formula; space group; case; method; remark; result
Hf3ZnGa3; C2/m; (001) surface, 12.3 Å film; DFT (r2SCAN); -; electronic DOS in a window of about ±0.2 eV centered on the Fermi energy 0.519 states/eV per atom
Ti2IrSi2; P4/mbm, #127; (1 0 0) face, film thickness 12.2 Å; r2SCAN+rVV10; -; electronic DOS in a window of about ±0.2 eV centered on the Fermi energy 0.493 states/eV per atom
NiAs-type titanium monoselenide; -; (11-20) face, film thickness 5.0 Å; DFT (r2SCAN); -; electronic DOS in a window of about ±0.2 eV centered on the Fermi energy 0.937 states/eV per atom
HfIn2; I41/amd; (001) surface, 13.4 Å film; MS-B86bl; -; electronic DOS in a window of about ±0.2 eV centered on the Fermi energy 0.414 states/eV per atom
SrPd2Al; Pmmn; (010) surface, 13.7 Å film; vdW-DF; doubtful; electronic DOS in a window of about ±0.2 eV centered on the Fermi energy 0.376 states/eV per atom
TiNb10; C2/m, #12; (0 0 1) face, film thickness 18.5 Å; r2SCAN+D3(BJ)-ATM; -; electronic DOS in a window of about ±0.2 eV centered on the Fermi energy 1.386 states/eV per atom
Co3PdNi2; P4/mmm; (110) surface, 5.3 Å film; hybrid DFT (HSE06); doubtful: the cells may be in different spin or electronic states, so their differences needn't come from the stated change; "electronic DOS in a window of about ±0.2 eV centered on the Fermi energy 0.224 states/eV per atom; largest atomic spin magnetic moment 2.425 μB"
Mn2SSe2; R-3m, #166; two-dimensional structure, 2-layer; DFT (LDA); -; "electronic DOS in a window of about ±0.2 eV centered on the Fermi energy 0.831 states/eV per atom; spin polarization near the Fermi level 12.08 %; largest atomic spin magnetic moment 3.007 μB; orbital moment m_orb of the most strongly magnetic element 0.021 μB"
MgHf2S4; C2/m, #12; (0 0 1) face, film thickness 5.5 Å; DFT (r2SCAN); -; electronic DOS in a window of about ±0.2 eV centered on the Fermi energy 0.644 states/eV per atom
Fe5CoNi4; P4/mmm; (110) surface, 5.2 Å film; DFT (PBEsol); -; "electronic DOS in a window of about ±0.2 eV centered on the Fermi energy 0.986 states/eV per atom; largest atomic spin magnetic moment 2.949 μB"
Hf2ZrNi; P4/mmm, #123; -; mBEEF; -; "electronic DOS in a window of about ±0.2 eV centered on the Fermi energy 0.871 states/eV per atom; Fermi velocity averaged over the Fermi surface 3.107 10⁵ m/s"
Ir3Zn2; R-3m, #166; -; optB88-vdW; -; electronic DOS in a window of about ±0.2 eV centered on the Fermi energy 0.631 states/eV per atom